Computed values

Within DFT-r2SCAN, an O atom (bonded to 4 Zn; 3.90 Å from the defect) at interstitial H (charge -1; as H on metal; nearest metals Zn at 1.6 Å, Zn at 1.9 Å, Zn at 2.1 Å, Zn at 3.0 Å and Zn at 3.1 Å) in In-Zn-O in the amorphous phase (In:Zn at. ratio 1:5) (remark: not checked against measurements; a learned potential made the glass; usually not the lowest form at this charge; without the cell's charged background, about 0.2 eV higher per unit of positive charge; with the core hole its sign may differ) is found to have an O 1s binding energy shift in the initial-state approximation, relative to the O mean in the pristine film of -0.41 eV and an O 1s binding energy shift without final-state effects, relative to the same atom in the absence of the defect of -0.23 eV.
Within DFT-r2SCAN, an O atom (bonded to 1 Ga and 2 Zn; to 1 Ga and 3 Zn without the defect; 1.71 Å from the defect) at interstitial H (charge +1; as a hydroxyl; nearest metals Zn at 2.3 Å, Zn at 2.4 Å, Ga at 2.5 Å, Zn at 2.8 Å and Zn at 3.0 Å) in Ga-Zn-O in the amorphous phase (Ga:Zn at. ratio 1:2) (remark: not checked against measurements; a learned potential made the glass; without the cell's charged background, about 0.2 eV higher per unit of positive charge; with the core hole its sign may differ) is found to have an O 1s binding energy shift in the initial-state approximation, relative to the O mean in the pristine film of -0.03 eV and an O 1s binding energy shift without final-state effects, relative to the same atom in the absence of the defect of -0.15 eV.
An O atom (bonded to 1 In, 1 Ga and 1 Zn; 2.54 Å from the defect) at interstitial H (charge -1; as H on metal; nearest metals Zn at 1.8 Å, In at 1.8 Å, In at 2.7 Å, Zn at 3.3 Å and Zn at 3.3 Å) in non-crystalline In–Ga–Zn oxide with [In]:[Ga]:[Zn] = 3:2:1 was studied in DFT-r2SCAN (remark: not checked against measurements; a learned potential made the glass; usually not the lowest form at this charge; without the cell's charged background, about 0.2 eV higher per unit of positive charge; with the core hole its sign may differ), where its O 1s binding energy shift in the initial-state approximation, relative to the O mean in the pristine film equals -0.80 eV and its O 1s binding energy shift without final-state effects, relative to the same atom in the absence of the defect equals -0.35 eV.
An O atom (bonded to 1 In, 1 Ga and 1 Zn; to 1 In, 1 Ga and 2 Zn without the defect; 3.32 Å from the defect) at an O vacancy (charge +2; the missing O was bonded to 3 In; nearest metals In at 2.3 Å, In at 2.5 Å, In at 2.8 Å, In at 3.0 Å and In at 3.1 Å) in non-crystalline In–Ga–Zn oxide with [In]:[Ga]:[Zn] = 4:1:1 was studied in DFT-r2SCAN (remark: not checked against measurements; a learned potential made the glass; without the cell's charged background, about 0.2 eV higher per unit of positive charge; with the core hole its sign may differ), where its O 1s binding energy shift in the initial-state approximation, relative to the O mean in the pristine film equals 0.65 eV and its O 1s binding energy shift without final-state effects, relative to the same atom in the absence of the defect equals -0.03 eV.
Within DFT-r2SCAN, an O atom (bonded to 2 In and 1 Zn; 2.77 Å from the defect) at an O vacancy with one H 2.4 Å away (charge -1; as H on metal; the missing O was bonded to 1 Ga and 2 Zn; the metals nearest to the vacant site are Zn at 1.5 Å, Ga at 1.6 Å, Zn at 1.6 Å, Zn at 3.5 Å and Ga at 3.6 Å) in InGaZnO4 in a low-density amorphous state at 5.24 g/cm³ (remark: not checked against measurements; a learned potential made the glass; metals trap two of the electrons, and in HSE06 such forms are almost never as stable as charge +1; without the cell's charged background, about 0.2 eV higher per unit of positive charge; with the core hole its sign may differ) is found to have an O 1s binding energy shift in the initial-state approximation, relative to the O mean in the pristine film of -0.33 eV and an O 1s binding energy shift without final-state effects, relative to the same atom in the absence of the defect of -0.07 eV.
An O atom (bonded to 1 In and 2 Ga; 3.46 Å from the defect) at interstitial H (charge -1; as H on metal; nearest metals Zn at 1.7 Å, In at 1.9 Å, In at 2.7 Å, In at 3.3 Å and Ga at 3.3 Å) in non-crystalline In–Ga–Zn oxide with [In]:[Ga]:[Zn] = 5:1:3 was studied in DFT-r2SCAN (remark: not checked against measurements; a learned potential made the glass; usually not the lowest form at this charge; without the cell's charged background, about 0.2 eV higher per unit of positive charge; with the core hole its sign may differ), where its O 1s binding energy shift in the initial-state approximation, relative to the O mean in the pristine film equals 0.56 eV and its O 1s binding energy shift without final-state effects, relative to the same atom in the absence of the defect equals -0.04 eV.
Within DFT-r2SCAN, an O atom (bonded to 1 In and 2 Ga; 3.61 Å from the defect) at an O vacancy holding two H (charge +2; as one H on metal and a hydroxyl; the missing O was bonded to 1 In, 1 Ga and 1 Zn; nearest metals Zn at 1.9 Å, Ga at 2.1 Å, In at 2.9 Å, Ga at 3.3 Å and Ga at 3.3 Å) in non-crystalline In–Ga–Zn oxide with [In]:[Ga]:[Zn] = 1:2:1 (remark: not checked against measurements; a learned potential made the glass; without the cell's charged background, about 0.2 eV higher per unit of positive charge; with the core hole its sign may differ) is found to have an O 1s binding energy shift in the initial-state approximation, relative to the O mean in the pristine film of 0.20 eV and an O 1s binding energy shift without final-state effects, relative to the same atom in the absence of the defect of -0.08 eV.
An O atom (bonded to 2 In and 1 Ga; 2.65 Å from the defect) at interstitial H (charge -1; as H on metal; nearest metals In at 2.0 Å, In at 2.0 Å, Ga at 3.0 Å, Ga at 3.2 Å and In at 3.5 Å) in In-Ga-O in the amorphous phase (In:Ga at. ratio 2:1) was studied in DFT-r2SCAN (remark: not checked against measurements; a learned potential made the glass; usually not the lowest form at this charge; includes a lasting rearrangement of the glass; without the cell's charged background, about 0.2 eV higher per unit of positive charge; with the core hole its sign may differ), where its O 1s binding energy shift in the initial-state approximation, relative to the O mean in the pristine film equals -0.63 eV and its O 1s binding energy shift without final-state effects, relative to the same atom in the absence of the defect equals -0.27 eV.
An O atom (bonded to 3 In and 1 Zn; 3.32 Å from the defect) at an O vacancy with one H 2.6 Å away (charge -1; as H on metal; the missing O was bonded to 3 In; the metals nearest to the vacant site are In at 1.9 Å, In at 2.2 Å, In at 2.3 Å, In at 2.9 Å and Zn at 3.2 Å) in amorphous In-Ga-Zn oxide (In:Ga:Zn = 10:1:1) was studied in DFT-r2SCAN (remark: not checked against measurements; a learned potential made the glass; it may ionize in a larger cell; metals trap two of the electrons, and in HSE06 such forms are almost never as stable as charge +1; without the cell's charged background, about 0.2 eV higher per unit of positive charge; with the core hole its sign may differ), where its O 1s binding energy shift in the initial-state approximation, relative to the O mean in the pristine film equals -0.39 eV and its O 1s binding energy shift without final-state effects, relative to the same atom in the absence of the defect equals -0.07 eV.
An O atom (bonded to 2 In and 1 Zn; 2.66 Å from the defect) at interstitial H (charge -1; as H on metal; nearest metals In at 1.8 Å, In at 1.9 Å, Zn at 2.2 Å, Zn at 3.5 Å and In at 3.5 Å) in amorphous In-Zn oxide (In:Zn = 5:1) was studied in DFT-r2SCAN (remark: not checked against measurements; a learned potential made the glass; usually not the lowest form at this charge; without the cell's charged background, about 0.2 eV higher per unit of positive charge; with the core hole its sign may differ), where its O 1s binding energy shift in the initial-state approximation, relative to the O mean in the pristine film equals -0.02 eV and its O 1s binding energy shift without final-state effects, relative to the same atom in the absence of the defect equals 0.01 eV.
Within DFT-r2SCAN, an O atom (bonded to 3 Ga; 3.65 Å from the defect) at interstitial H (charge -1; as a hydroxyl; nearest metals Ga at 2.4 Å, Zn at 2.6 Å, Zn at 2.7 Å, Zn at 3.1 Å and Ga at 3.2 Å) in Ga-Zn-O in the amorphous phase (Ga:Zn at. ratio 2:1) (remark: not checked against measurements; a learned potential made the glass; metals trap two of the electrons; without the cell's charged background, about 0.2 eV higher per unit of positive charge; with the core hole its sign may differ) is found to have an O 1s binding energy shift in the initial-state approximation, relative to the O mean in the pristine film of 0.42 eV and an O 1s binding energy shift without final-state effects, relative to the same atom in the absence of the defect of 0.18 eV.
An O atom (of a hydroxyl; neighbours Ga at 1.94 Å (which has 5 O), Ga at 1.95 Å (5 O); H at 0.969 Å; 0.97 Å from the defect) at interstitial H (charge +1; as a hydroxyl; nearest metals Ga at 2.5 Å, Ga at 2.6 Å, Ga at 2.6 Å, Ga at 3.1 Å and Ga at 3.2 Å) in non-crystalline In–Ga–Zn oxide with [In]:[Ga]:[Zn] = 1:4:1 was studied in DFT-r2SCAN (remark: not checked against measurements; a learned potential made the glass; without the cell's charged background, about 0.2 eV higher per unit of positive charge; with the core hole its sign may differ), where its O 1s binding energy shift in the initial-state approximation, relative to the O mean in the pristine film equals 0.29 eV and its O 1s binding energy shift without final-state effects, relative to the same atom in the absence of the defect equals 0.68 eV.
An O atom (bonded to 1 In and 2 Ga; 2.75 Å from the defect) at an O vacancy holding one H (charge +1; as H on metal; the missing O was bonded to 3 Ga; nearest metals Ga at 1.7 Å, Ga at 1.9 Å, Ga at 2.2 Å, In at 3.2 Å and Ga at 3.7 Å) in In-Ga-O in the amorphous phase (In:Ga at. ratio 1:2) was studied in DFT-r2SCAN (remark: not checked against measurements; a learned potential made the glass; includes a lasting rearrangement of the glass; without the cell's charged background, about 0.2 eV higher per unit of positive charge; with the core hole its sign may differ), where its O 1s binding energy shift in the initial-state approximation, relative to the O mean in the pristine film equals -0.37 eV and its O 1s binding energy shift without final-state effects, relative to the same atom in the absence of the defect equals -0.33 eV.
Within DFT-r2SCAN, an O atom (bonded to 3 In; 3.58 Å from the defect) at an O vacancy holding two H (charge 0; as two H on metals; the missing O was bonded to 3 In; nearest metals In at 2.2 Å, In at 2.3 Å, In at 2.4 Å, In at 3.2 Å and In at 3.2 Å) in In2O3 (amorphous) (remark: not checked against measurements; a learned potential made the glass; with the core hole its sign may differ) is found to have an O 1s binding energy shift in the initial-state approximation, relative to the O mean in the pristine film of -0.49 eV and an O 1s binding energy shift without final-state effects, relative to the same atom in the absence of the defect of 0.03 eV.
An O atom (bonded to 3 Ga; 3.87 Å from the defect) at interstitial H (charge -1; as a hydroxyl; nearest metals Ga at 2.3 Å, Ga at 2.7 Å, Ga at 2.7 Å, Ga at 2.7 Å and In at 2.8 Å) in amorphous In-Ga oxide (In:Ga = 1:5) was studied in DFT-r2SCAN (remark: not checked against measurements; a learned potential made the glass; metals trap two of the electrons, and in HSE06 such forms are almost never as stable as charge +1; includes a lasting rearrangement of the glass; without the cell's charged background, about 0.2 eV higher per unit of positive charge; with the core hole its sign may differ), where its O 1s binding energy shift in the initial-state approximation, relative to the O mean in the pristine film equals -0.28 eV and its O 1s binding energy shift without final-state effects, relative to the same atom in the absence of the defect equals -0.11 eV.
An O atom (bonded to 3 Ga; 3.69 Å from the defect) at interstitial H (charge -1; as a hydroxyl; nearest metals Ga at 2.5 Å, Zn at 2.5 Å, Ga at 2.6 Å, Ga at 2.7 Å and Ga at 2.9 Å) in Ga-Zn-O in the amorphous phase (Ga:Zn at. ratio 5:1) was studied in DFT-r2SCAN (remark: not checked against measurements; a learned potential made the glass; metals trap two of the electrons; without the cell's charged background, about 0.2 eV higher per unit of positive charge; with the core hole its sign may differ), where its O 1s binding energy shift in the initial-state approximation, relative to the O mean in the pristine film equals 0.24 eV and its O 1s binding energy shift without final-state effects, relative to the same atom in the absence of the defect equals -0.08 eV.
An O atom (bonded to 2 Ga and 2 Zn; to 3 Ga and 1 Zn without the defect; 1.51 Å from the defect) at an O vacancy holding one H (charge +1; as H on metal; the missing O was bonded to 1 Ga and 3 Zn; nearest metals Zn at 2.0 Å, Zn at 2.0 Å, Ga at 2.1 Å, Zn at 2.1 Å and Ga at 3.2 Å) in Ga-Zn-O in the amorphous phase (Ga:Zn at. ratio 1:1) was studied in DFT-r2SCAN (remark: not checked against measurements; a learned potential made the glass; without the cell's charged background, about 0.2 eV higher per unit of positive charge; with the core hole its sign may differ), where its O 1s binding energy shift in the initial-state approximation, relative to the O mean in the pristine film equals 0.21 eV and its O 1s binding energy shift without final-state effects, relative to the same atom in the absence of the defect equals 0.09 eV.
Within DFT-r2SCAN, an O atom (bonded to 4 Zn; 3.72 Å from the defect) at interstitial H (charge +1; as a hydroxyl; nearest metals Zn at 2.4 Å, Ga at 2.5 Å, Zn at 2.6 Å, Zn at 2.6 Å and Zn at 2.8 Å) in Ga-Zn-O in the amorphous phase (Ga:Zn at. ratio 1:5) (remark: not checked against measurements; a learned potential made the glass; includes a lasting rearrangement of the glass; without the cell's charged background, about 0.2 eV higher per unit of positive charge; with the core hole its sign may differ) is found to have an O 1s binding energy shift in the initial-state approximation, relative to the O mean in the pristine film of 0.00 eV and an O 1s binding energy shift without final-state effects, relative to the same atom in the absence of the defect of -0.11 eV.
Within DFT-r2SCAN, an O atom (bonded to 3 In and 1 Zn; 3.29 Å from the defect) at two interstitial H from a split H2 (charge 0; as one H on metal and a hydroxyl; the metals nearest to either H are Zn at 1.6 Å, Zn at 1.9 Å, Ga at 2.3 Å, Zn at 2.5 Å and In at 2.7 Å) in non-crystalline In–Ga–Zn oxide with [In]:[Ga]:[Zn] = 3:1:2 (remark: not checked against measurements; a learned potential made the glass; includes a lasting rearrangement of the glass; with the core hole its sign may differ) is found to have an O 1s binding energy shift in the initial-state approximation, relative to the O mean in the pristine film of -0.28 eV and an O 1s binding energy shift without final-state effects, relative to the same atom in the absence of the defect of -0.07 eV.
An O atom (bonded to 1 In and 2 Ga; 2.92 Å from the defect) at an O vacancy holding one H (charge +1; as H on metal; the missing O was bonded to 1 In and 2 Ga; nearest metals Ga at 1.9 Å, Ga at 1.9 Å, In at 2.4 Å, In at 3.4 Å and Ga at 3.5 Å) in In-Ga-O in the amorphous phase (In:Ga at. ratio 1:1) was studied in DFT-r2SCAN (remark: not checked against measurements; a learned potential made the glass; without the cell's charged background, about 0.2 eV higher per unit of positive charge; with the core hole its sign may differ), where its O 1s binding energy shift in the initial-state approximation, relative to the O mean in the pristine film equals 0.18 eV and its O 1s binding energy shift without final-state effects, relative to the same atom in the absence of the defect equals 0.17 eV.
Within DFT-r2SCAN, an O atom (bonded to 1 In and 2 Zn; to 1 In and 3 Zn without the defect; 3.26 Å from the defect) at interstitial H (charge -1; as a hydroxyl; nearest metals Zn at 2.3 Å, Zn at 2.4 Å, Zn at 2.5 Å, Zn at 2.5 Å and Zn at 2.5 Å) in amorphous In-Zn oxide (In:Zn = 1:3) (remark: not checked against measurements; a learned potential made the glass; it may ionize in a larger cell; metals trap two of the electrons, and in HSE06 such forms are almost never as stable as charge +1; without the cell's charged background, about 0.2 eV higher per unit of positive charge; with the core hole its sign may differ) is found to have an O 1s binding energy shift in the initial-state approximation, relative to the O mean in the pristine film of -0.05 eV and an O 1s binding energy shift without final-state effects, relative to the same atom in the absence of the defect of 0.02 eV.
Within DFT-r2SCAN, an O atom (bonded to 1 In and 3 Zn; 3.75 Å from the defect) at an O vacancy (charge +2; the missing O was bonded to 1 In and 3 Zn; nearest metals Zn at 1.8 Å, In at 2.5 Å, Zn at 2.5 Å, Zn at 2.6 Å and In at 3.3 Å) in In-Zn-O in the amorphous phase (In:Zn at. ratio 1:2) (remark: not checked against measurements; a learned potential made the glass; includes a lasting rearrangement of the glass; without the cell's charged background, about 0.2 eV higher per unit of positive charge; with the core hole its sign may differ) is found to have an O 1s binding energy shift in the initial-state approximation, relative to the O mean in the pristine film of 0.24 eV and an O 1s binding energy shift without final-state effects, relative to the same atom in the absence of the defect of 0.03 eV.
Within DFT-r2SCAN, an O atom (bonded to 1 In, 1 Ga and 1 Zn; 3.65 Å from the defect) at interstitial H (charge +1; as a hydroxyl; nearest metals Ga at 2.4 Å, Ga at 2.6 Å, Ga at 2.8 Å, In at 3.1 Å and Zn at 3.1 Å) in non-crystalline In–Ga–Zn oxide with [In]:[Ga]:[Zn] = 2:1:1 (remark: not checked against measurements; a learned potential made the glass; without the cell's charged background, about 0.2 eV higher per unit of positive charge; with the core hole its sign may differ) is found to have an O 1s binding energy shift in the initial-state approximation, relative to the O mean in the pristine film of -0.08 eV and an O 1s binding energy shift without final-state effects, relative to the same atom in the absence of the defect of -0.04 eV.
Within DFT-r2SCAN, an O atom (bonded to 2 In and 1 Zn; 3.93 Å from the defect) at interstitial H (charge +1; as a hydroxyl; nearest metals In at 2.6 Å, In at 2.7 Å, Ga at 2.7 Å, In at 2.8 Å and In at 3.0 Å) in non-crystalline In–Ga–Zn oxide with [In]:[Ga]:[Zn] = 2:1:2 (remark: not checked against measurements; a learned potential made the glass; without the cell's charged background, about 0.2 eV higher per unit of positive charge; with the core hole its sign may differ) is found to have an O 1s binding energy shift in the initial-state approximation, relative to the O mean in the pristine film of 0.32 eV and an O 1s binding energy shift without final-state effects, relative to the same atom in the absence of the defect of 0.20 eV.
An O atom (bonded to 3 In and 1 Zn; 3.76 Å from the defect) at an O vacancy (charge 0; the missing O was bonded to 2 In and 2 Zn; nearest metals In at 1.7 Å, In at 2.0 Å, Zn at 2.1 Å, Zn at 2.5 Å and In at 3.6 Å) in In-Zn-O in the amorphous phase (In:Zn at. ratio 1:1) was studied in DFT-r2SCAN (remark: not checked against measurements; a learned potential made the glass; with the core hole its sign may differ), where its O 1s binding energy shift in the initial-state approximation, relative to the O mean in the pristine film equals 0.15 eV and its O 1s binding energy shift without final-state effects, relative to the same atom in the absence of the defect equals 0.01 eV.
An O atom (bonded to 2 Ga and 2 Zn; 2.50 Å from the defect) at an O vacancy holding two H (charge 0; as two H on metals; the missing O was bonded to 1 Ga and 3 Zn; nearest metals Zn at 1.7 Å, Zn at 2.0 Å, Ga at 2.3 Å, Zn at 2.9 Å and Ga at 3.2 Å) in non-crystalline In–Ga–Zn oxide with [In]:[Ga]:[Zn] = 1:3:2 was studied in DFT-r2SCAN (remark: not checked against measurements; a learned potential made the glass; with the core hole its sign may differ), where its O 1s binding energy shift in the initial-state approximation, relative to the O mean in the pristine film equals 0.79 eV and its O 1s binding energy shift without final-state effects, relative to the same atom in the absence of the defect equals -0.19 eV.
An O atom (bonded to 2 Ga and 1 Zn; 2.94 Å from the defect) at an O vacancy (charge 0; the missing O was bonded to 2 Ga and 2 Zn; nearest metals Ga at 1.5 Å, Zn at 1.6 Å, Zn at 2.3 Å, Ga at 2.7 Å and Ga at 3.5 Å) in amorphous In-Ga-Zn oxide (In:Ga:Zn = 1:3:6) was studied in DFT-r2SCAN (remark: not checked against measurements; a learned potential made the glass; with the core hole its sign may differ), where its O 1s binding energy shift in the initial-state approximation, relative to the O mean in the pristine film equals 0.23 eV and its O 1s binding energy shift without final-state effects, relative to the same atom in the absence of the defect equals -0.27 eV.
An O atom (bonded to 1 In, 2 Ga and 1 Zn; 2.65 Å from the defect) at interstitial H (charge -1; as H on metal; nearest metals Zn at 1.7 Å, Zn at 2.0 Å, In at 2.4 Å, In at 2.8 Å and Ga at 3.6 Å) in non-crystalline In–Ga–Zn oxide with [In]:[Ga]:[Zn] = 2:3:1 was studied in DFT-r2SCAN (remark: not checked against measurements; a learned potential made the glass; usually not the lowest form at this charge; includes a lasting rearrangement of the glass; without the cell's charged background, about 0.2 eV higher per unit of positive charge; with the core hole its sign may differ), where its O 1s binding energy shift in the initial-state approximation, relative to the O mean in the pristine film equals -0.27 eV and its O 1s binding energy shift without final-state effects, relative to the same atom in the absence of the defect equals 0.35 eV.
Within DFT-r2SCAN, an O atom (bonded to 2 In and 2 Zn; 3.03 Å from the defect) at interstitial H (charge +1; as a hydroxyl; nearest metals Zn at 2.4 Å, Zn at 2.6 Å, In at 2.7 Å, In at 2.9 Å and In at 2.9 Å) in amorphous In-Zn oxide (In:Zn = 2:1) (remark: not checked against measurements; a learned potential made the glass; without the cell's charged background, about 0.2 eV higher per unit of positive charge; with the core hole its sign may differ) is found to have an O 1s binding energy shift in the initial-state approximation, relative to the O mean in the pristine film of 0.15 eV and an O 1s binding energy shift without final-state effects, relative to the same atom in the absence of the defect of 0.12 eV.
Within DFT-r2SCAN, an O atom (neighbours Ga at 1.82 Å (which has 4 O), In at 2.08 Å (6 O), In at 2.13 Å (5 O)) in non-crystalline In–Ga–Zn oxide with [In]:[Ga]:[Zn] = 3:1:1 (quenched sample no. 6, free of defects) (remark: not checked against measurements; a learned potential made the glass) is found to have an O 1s binding energy shift in the initial-state approximation, relative to the O mean in the pristine film of -0.19 eV.
An O atom (bonded to 1 In and 3 Zn; 3.31 Å from the defect) at an O vacancy (charge +2; the missing O was bonded to 2 In and 1 Zn; nearest metals Zn at 2.3 Å, In at 2.3 Å, In at 2.8 Å, In at 3.1 Å and In at 3.2 Å) in non-crystalline In–Ga–Zn oxide with [In]:[Ga]:[Zn] = 2:1:3 was studied in DFT-r2SCAN (remark: not checked against measurements; a learned potential made the glass; without the cell's charged background, about 0.2 eV higher per unit of positive charge; with the core hole its sign may differ), where its O 1s binding energy shift in the initial-state approximation, relative to the O mean in the pristine film equals 0.20 eV and its O 1s binding energy shift without final-state effects, relative to the same atom in the absence of the defect equals 0.03 eV.